First-principles data

[TiF(OH)(H<sub>2</sub>O)<sub>4</sub>]+ in aqueous media, octahedral, S = 1/2 | ωB97M-V/SMD//B3LYP-D4 with no outer waters | Ti–F Wiberg bond index: 0.63 | Wiberg bond order of the Ti–hydroxide bond: 0.90 | lowest Wiberg index between titanium and an aqua ligand: 0.27 | maximum Ti–OH₂ Wiberg bond index: 0.33